Computed values

A Ga atom (with a share of the trapped electrons; neighbours O at 1.84, 1.88 and 1.98 Å; nearest metal In at 2.65 Å; 2.17 Å from the defect) at an O vacancy holding one H (charge -1; as H on metal; the missing O was bonded to 3 In and 1 Ga; nearest metals Ga at 2.0 Å, Ga at 2.2 Å, In at 2.3 Å, In at 2.3 Å and In at 2.9 Å) in InGaZnO4 (amorphous) was studied in LAK on r2SCAN geometries (remark: such values missed their lab check; a learned potential made the glass; metals trap two of the electrons, and in HSE06 such forms are almost never as stable as charge +1; includes a lasting rearrangement of the glass), where its ⁷¹Ga quadrupole coupling C_Q (eQV_zz/h) equals 23.4 MHz and its η (EFG) equals 0.30.